Crystal & Space group & Case & Functional & Remark & Result \\
\hline
nitrided SiO$_{2}$ film on the polar 4H-SiC surfaces & - & Si atom (bonded to 1 H at 1.46 Å, 2 O at 1.62 to 1.65 Å and 1 N at 1.72 Å; bonded to the added H; 1.8 Å into the amorphous SiO2 from the interface at the Si face (0001) of 4H-SiC) at an O vacancy with added H (charge 0; spin moment 1 μB; 1.6 Å into the amorphous SiO2 from the interface at the Si face (0001) of 4H-SiC) in a stack & PBEsol ΔSCF on HSE06 geometries & atoms' shifts narrowly missed their lab check; one small model of the interface; the mean of any spin-split line; a lower structure may be missing; the frozen core made Si's shifts 12% too large in test molecules & Si 2p binding energy shift with respect to the same atom without the defect -0.56 eV \\
Si$_{4}$O$_{5}$N$_{2}$ on (001) silicon & - & Si atom (bonded to 1 H at 1.50 Å and 3 Si at 2.32 to 2.36 Å; 4.6 Å from the defect's centre; 0.9 Å into the Si from the interface) at interstitial H (charge +1; 1.3 Å into the Si from the interface) in a stack & PBEsol ΔSCF on HSE06 geometries & atoms' shifts narrowly missed their lab check; one small model of the interface; the frozen core made Si's shifts 12% too large in test molecules & Si 2p binding energy shift with respect to the same atom without the defect 0.25 eV; initial-state part of the defect-induced Si 2p BE shift (same atom, with vs. without the defect) 0.27 eV; contribution of final-state screening to the silicon 2p XPS shift compared with the same atom without the defect -0.02 eV \\
nitrided SiO2 on Si(001) & - & Si atom (bonded to 1 O at 1.64 Å, 1 N at 1.74 Å and 2 Si at 2.34 to 2.36 Å; bonded to the added O; 1.2 Å into the Si from the interface) at a regular Si-Si bond with added O (charge 0; 1.1 Å into the Si from the interface) in a stack & r2SCAN ΔSCF on HSE06 geometries & atoms' shifts narrowly missed their lab check; one small model of the interface; the frozen core made Si's shifts 12% too large in test molecules & ΔE$_{B}$(Si 2p) referenced to the mean E$_{B}$ inside the Si without the defect 1.47 eV \\
4H-silicon carbide & - & carbon monovacancy paired with sulfur incorporated on the carbon sublattice, 4H polytype, charge 0, on the C site with 4 Si at 1.88 to 1.90 Å, atom: Si with 2 C at 2.20 to 2.21 Å, 3 Si at 2.28 to 2.45 Å and 1 S at 2.45 Å, 2.4 Å from the defect & HSE06 ΔSCF on r2SCAN geometries & such values missed their lab check; the frozen core may make Si's shifts 10 to 20% too large & Si 2p core-level shift relative to the same site in the perfect crystal -0.82 eV; ΔE$_{B}$(Si 2p) relative to the perfect-crystal Si site average -0.84 eV \\
wurtzite AlN & P63mc & Si on Al's site next to Y on Al's site, charge +1, atom: Si with 4 N at 1.73 to 1.79 Å, part of the defect & PBEsol ΔSCF on r2SCAN geometries & such values missed their lab check; the frozen core may make Si's shifts 10 to 20% too large & Si 2p binding energy minus that of silicon substituting for aluminum in charge state +1 -0.14 eV \\
non-crystalline SiO$_{2}$ layer over a non-crystalline InGaZnO$_{4}$ underlayer & - & Si atom (bonded to 3 O at 1.58 to 1.69 Å and 1 Si at 2.39 Å; 1.4 Å from the defect's centre; 2.0 Å into the amorphous SiO2 from the interface) at an O vacancy (charge 0; 3.2 Å into the amorphous SiO2 from the interface) in a stack & r2SCAN ΔSCF on HSE06 geometries & atoms' shifts narrowly missed their lab check; one small model of the interface; the frozen core made Si's shifts 12% too large in test molecules & Si 2p binding energy shift with respect to the same atom without the defect -0.63 eV \\
SiO$_{2}$/Si$_{0.75}$Ge$_{0.25}$(001) stack with the Si$_{0.75}$Ge$_{0.25}$ coherently strained to silicon & - & Si atom (bonded to 1 O at 1.68 Å, 2 Si at 2.34 to 2.46 Å and 1 Ge at 2.44 Å; 1.4 Å from the defect's centre; 0.9 Å into the amorphous SiO2 from the interface) at an O vacancy (charge 0; 1.8 Å into the amorphous SiO2 from the interface) in a stack & HSE06 ΔSCF & atoms' shifts narrowly missed their lab check; one small model of the interface; the alloy is an ordered stand-in; the frozen core made Si's shifts 12% too large in test molecules; includes this model's interface dipole & Si 2p core-level shift (CLS) from the mean binding energy inside the Si$_{0.75}$Ge$_{0.25}$ in the absence of the defect 1.17 eV \\
SiO2 on Si0.5Ge0.5(001) strained to Si & - & Si atom (bonded to 2 Si at 2.33 to 2.34 Å and 1 Ge at 2.38 Å; 0.0 Å from the defect's centre; 0.7 Å into the Si0.5Ge0.5 from the interface) at a Si dangling bond (backed by two Si and one Ge, a model of the Pb1 centre) (charge -1; 0.7 Å into the Si0.5Ge0.5 from the interface) in a stack & r2SCAN ΔSCF on HSE06 geometries & atoms' shifts narrowly missed their lab check; one small model of the interface; the alloy is an ordered stand-in; the frozen core made Si's shifts 12% too large in test molecules & Si 2p binding energy shift with respect to the same atom without the defect -1.53 eV \\
HfO$_{2}$/SiO$_{2}$ on (001) Si$_{0.75}$Ge$_{0.25}$ coherently strained to silicon & - & Si atom (bonded to 1 O at 1.65 Å, 2 Si at 2.32 to 2.35 Å and 1 Sb at 2.63 Å; bonded to the added Sb; 0.6 Å into the Si0.75Ge0.25 from the Si0.75Ge0.25/SiO2 interface at the channel's lower face) at a Si dangling bond (backed by two Ge and one Si) with Sb in place of the Si (charge 0; 0.2 Å into the Si0.75Ge0.25 from the Si0.75Ge0.25/SiO2 interface at the channel's lower face) in a stack & HSE06 ΔSCF & atoms' shifts narrowly missed their lab check; one small model of the interface; the alloy is an ordered stand-in; the frozen core made Si's shifts 12% too large in test molecules & Si 2p binding energy shift with respect to the same atom without the defect -0.01 eV \\
SiO$_{2}$ on polar-face GaN & - & Si atom (bonded to 3 O at 1.58 to 1.60 Å and 1 F at 1.68 Å; bonded to the added F; 2.0 Å into the amorphous SiO2 from the interface at the Ga face (0001) of GaN) at an O vacancy with added F (charge +1; 1.0 Å into the amorphous SiO2 from the interface at the Ga face (0001) of GaN) in a stack & r2SCAN ΔSCF on HSE06 geometries & atoms' shifts narrowly missed their lab check; one small model of the interface; the frozen core made Si's shifts 12% too large in test molecules & Si 2p binding energy shift with respect to the same atom without the defect 1.37 eV \\
zincblende gallium(III) arsenide & - & silicon incorporated on the arsenic sublattice paired with selenium incorporated on the arsenic sublattice, charge 0, atom: Si with 4 Ga at 2.37 to 2.38 Å, part of the defect & HSE06 ΔSCF on r2SCAN geometries & such values missed their lab check; one k-point can split like atoms by about 0.3 eV; the frozen core may make Si's shifts 10 to 20% too large & Si 2p binding energy minus that of silicon substituting for gallium in charge state +1 -2.76 eV \\
SiO2 on Si3N4 & - & Si atom (bonded to 3 N at 1.60 to 1.68 Å; 2.1 Å from the defect's centre; 6.6 Å into the amorphous Si3N4 from the interface) at an N vacancy (charge 0; spin moment 1 μB; 6.2 Å into the amorphous Si3N4 from the interface) in a stack & PBEsol ΔSCF on HSE06 geometries & atoms' shifts narrowly missed their lab check; one small model of the interface; the mean of any spin-split line; the frozen core made Si's shifts 12% too large in test molecules & Si 2p binding energy shift with respect to the same atom without the defect -0.52 eV \\
HfO$_{2}$/SiO$_{2}$ on a (001)-oriented silicon substrate & - & Si atom (bonded to 1 O at 1.68 Å and 3 Si at 2.39 to 2.54 Å; 1.3 Å from the defect's centre; 0.4 Å into the Si from the Si/SiO2 interface at the channel's lower face) at an O vacancy (charge 0; 0.2 Å into the Si from the Si/SiO2 interface at the channel's lower face) in a stack & r2SCAN ΔSCF on HSE06 geometries & atoms' shifts narrowly missed their lab check; one small model of the interface; the frozen core made Si's shifts 12% too large in test molecules & Si 2p binding energy shift with respect to the same atom without the defect -0.73 eV \\
Hf0.5Zr0.5O2/SiO2 on Si(001) & - & Si atom (bonded to 3 O at 1.62 to 1.63 Å and 1 Si at 2.35 Å; 2.1 Å from the defect's centre; 0.8 Å into the amorphous SiO2 from the SiO2/Hf0.5Zr0.5O2 interface nearest the channel's lower face) at an O vacancy (charge 0; 0.8 Å into the amorphous SiO2 from the SiO2/Hf0.5Zr0.5O2 interface nearest the channel's lower face) in a stack & r2SCAN ΔSCF on HSE06 geometries & atoms' shifts narrowly missed their lab check; one small model of the interface; atoms move off their sites; the frozen core made Si's shifts 12% too large in test molecules & Si 2p binding energy shift with respect to the same atom without the defect -1.42 eV \\
Si$_{2}$N$_{2}$O on (001) silicon & - & Si atom (bonded to 4 N at 1.69 to 1.89 Å; 2.8 Å from the defect's centre; 0.9 Å into the amorphous Si2N2O from the interface) at an N vacancy (charge +1; 3.2 Å into the amorphous Si2N2O from the interface) in a stack & PBEsol ΔSCF on HSE06 geometries & atoms' shifts narrowly missed their lab check; one small model of the interface; the frozen core made Si's shifts 12% too large in test molecules; includes this model's interface dipole & ΔE$_{B}$(Si 2p) referenced to the mean E$_{B}$ inside the Si without the defect 2.88 eV; initial-state contribution to the Si 2p core-level shift relative to the mean line position inside the defect-free Si 1.76 eV; final-state contribution to the Si 2p core-level shift relative to the mean line inside defect-free Si 1.12 eV \\